Simulation summary

- rhombohedral La₂GeI₂ (R3̄m), N dopant on a Ge site (N_Ge), at the chemical potential limit most favorable to the defect: r2SCAN+rVV10 with HSE06 band edges formation energy ΔE_f with the Fermi level at the center of the bandgap 1.26 eV
- Cu6As4S9 (P1), Er on Cu's site, site 1a at 0.85 0.94 0.61, in the growth that favours it most: r2SCAN with HSE06 band edges (remark: further charges may be stable) formation energy ΔE_f with the Fermi level at the center of the bandgap 2.28 eV